Computed values

According to BEEF-vdW, monoclinic Ti₂W₂Co₂CuAg (No. 6) (2 + 2 superlattice) (remark: doubtful: it includes the strain energy of another functional's geometry) has an E_form of 0.2 eV atom⁻¹.

At the SCAN level, orthorhombic TiSnS₄ (No. 74) (1 + 1 superlattice) shows a calculated band-gap energy of 0.3 eV.

At the LDA level, orthorhombic MnCo₂ (No. 69) shows a mean density of states in a window of roughly ±0.4 eV centred on EF of 1.726 states/eV per atom, a spin polarisation of the electronic states near the Fermi level of -16.21 % and a maximum local spin moment of 1.682 μB.

At the r2SCAN level, RuCoCuGa (P4mm) shows a mean density of states in a window of roughly ±0.4 eV centred on EF of 0.795 states/eV per atom, a spin polarisation of the electronic states near the Fermi level of -59.10 %, a polycrystalline shear modulus in the Voigt-Reuss-Hill approximation of 77.46 GPa, a Hill-averaged Young's modulus of 205.1 GPa, a second-order elastic constant C11 of 238.1 GPa and a second-order elastic constant C12 of 179.2 GPa.

At the r2SCAN+D3(BJ) level, orthorhombic Zr₄RuRh₃ (No. 38) shows a volume of 18 Å^3/atom.

According to optB88-vdW, orthorhombic Rb₂Pt₃S₄ (No. 69) has an E_form of -0.9 eV atom⁻¹.

At the rev-vdW-DF2 level, HfZrTi2Te8 (P2/m) (2 + 2 superlattice) shows a mean density of states in a window of roughly ±0.4 eV centred on EF of 0.455 states/eV per atom.

At the PBEsol level, monoclinic BaSrCaMg (No. 6) (2 + 2 superlattice) shows a Debye temperature from elastic wave velocities of 134.8 K.

At the TM level, hexagonal AgAu₆In (No. 187) (remark: doubtful: it includes the strain energy of another functional's geometry) shows an E_form of -0.1 eV atom⁻¹.

According to r2SCAN-L, ZrNi2Ge2 (I4/mmm) (remark: doubtful: it includes the strain energy of another functional's geometry) has an E_form of -0.5 eV atom⁻¹.

According to mBEEF, Ca2Sn2AsP (P4mm) has a mean density of states in a window of roughly ±0.4 eV centred on EF of 0.218 states/eV per atom.

According to BEEF-vdW, tetragonal WPd₄ (No. 87) has a calculated band-gap energy of 0.0 eV.

At the optPBE-vdW level, rhombohedral Sc₄AuCu₂Cd (No. 166) shows a mean density of states in a window of roughly ±0.4 eV centred on EF of 0.932 states/eV per atom.

At the MS-B86bl level, a 2D sheet of BSe (two layers, turned 180°, Se over Se) shows an electron affinity (EA) of 2.7 eV.

At the LDA level, Au8CuAgIn2 (Pmmm) (1 + 1 superlattice) shows a mean density of states in a window of roughly ±0.4 eV centred on EF of 0.306 states/eV per atom.

At the HSE06+D3(BJ) level, 1T-NbS₂ shows an E_form of -1.2 eV atom⁻¹. In the lab, NbS2 (phase not stated) shows a formation enthalpy of -356 kJ/mol (298.15 K).